Simulation summary

Within HSE06 on r2SCAN geometries, an In atom (bonded to 6 O; 3.86 Å from the defect) at an O vacancy (charge +2; the missing O was bonded to 2 In, 1 Ga and 1 Zn; nearest metals Zn at 1.9 Å, Ga at 2.0 Å, In at 2.3 Å, In at 3.1 Å and In at 3.6 Å) in amorphous InGaZnO4 of low density (5.24 g/cm³) (remark: such values missed their lab check, which had only other elements; a learned potential made the glass; includes a lasting rearrangement of the glass) is found to have a quadrupole coupling C_Q of ¹¹⁵In of -211 MHz.
An In atom (bonded to 5 O at 1.99 to 2.31 Å) in amorphous In-Ga-Zn-O (In:Ga:Zn = 4:2:3) (quenched sample no. 5, free of defects) was studied in r2SCAN with semicore states (remark: such values missed their lab check, which had only other elements; a learned potential made the glass), where its quadrupole coupling C_Q of ¹¹⁵In equals -234 MHz.
An In atom (bonded to 5 O; to 6 O without the defect; 2.14 Å from the defect) at an O vacancy (charge 0; the missing O was bonded to 4 In; nearest metals In at 1.6 Å, In at 2.1 Å, In at 2.1 Å and In at 2.7 Å) in glassy In2O3 was studied in LAK on r2SCAN geometries (remark: such values missed their lab check, which had only other elements; a learned potential made the glass; it may ionize in a larger cell), where its quadrupole coupling C_Q of ¹¹⁵In equals 162 MHz.
An In atom (bonded to 5 O; 3.54 Å from the defect) at interstitial H (charge -1; as H on metal; nearest metals Ga at 1.6 Å, In at 2.2 Å, Zn at 3.2 Å, Zn at 3.3 Å and Zn at 3.3 Å) in amorphous In-Ga-Zn-O (In:Ga:Zn = 3:1:2) was studied in HSE06 on r2SCAN geometries (remark: such values missed their lab check, which had only other elements; a learned potential made the glass; usually not the lowest form at this charge; the sign means little, as η is near 1), where its quadrupole coupling C_Q of ¹¹⁵In equals -210 MHz.
Within r²SCAN, an In atom (bonded to 5 O and 1 H; to 6 O without the defect; 2.00 Å from the defect) at interstitial H (charge -1; as H on metal; nearest metals Ga at 1.7 Å, In at 2.0 Å, Ga at 2.7 Å, In at 3.3 Å and In at 3.3 Å) in amorphous In-Ga mixed oxide with a molar In-to-Ga ratio of 1:1 (remark: such values missed their lab check, which had only other elements; a learned potential made the glass; usually not the lowest form at this charge) is found to have a quadrupole coupling C_Q of ¹¹⁵In of -335 MHz and a field-gradient asymmetry η of 0.26.
An In atom (bonded to 5 O; 3.02 Å from the defect) at an O vacancy holding two H (charge 0; as two H on metals; the missing O was bonded to 1 In and 2 Ga; nearest metals Ga at 1.9 Å, Ga at 2.0 Å, In at 2.3 Å, In at 3.2 Å and Ga at 3.2 Å) in amorphous In-Ga oxide (In:Ga = 3:1) was studied in LAK on r2SCAN geometries (remark: such values missed their lab check, which had only other elements; a learned potential made the glass; the sign means little, as η is near 1), where its quadrupole coupling C_Q of ¹¹⁵In equals 186 MHz.
Within r²SCAN, an In atom (bonded to 5 O; 3.86 Å from the defect) at an O vacancy holding two H (charge +2; as one H on metal and a hydroxyl; the missing O was bonded to 3 In and 1 Zn; nearest metals In at 2.0 Å, In at 2.5 Å, In at 2.6 Å, Zn at 2.6 Å and In at 3.6 Å) in amorphous In-Ga-Zn-O (In:Ga:Zn = 5:1:3) (remark: such values missed their lab check, which had only other elements; a learned potential made the glass) is found to have a quadrupole coupling C_Q of ¹¹⁵In of 260 MHz and a field-gradient asymmetry η of 0.44.
An In atom (bonded to 6 O; 2.79 Å from the defect) at an O vacancy holding two H (charge +2; as one H on metal and a hydroxyl; the missing O was bonded to 4 In; nearest metals In at 2.1 Å, In at 2.2 Å, In at 2.3 Å, In at 2.3 Å and In at 3.4 Å) in amorphous In-Ga-Zn oxide (In:Ga:Zn = 10:1:1) was studied in LAK on r2SCAN geometries (remark: such values missed their lab check, which had only other elements; a learned potential made the glass; the sign means little, as η is near 1), where its quadrupole coupling C_Q of ¹¹⁵In equals 104 MHz.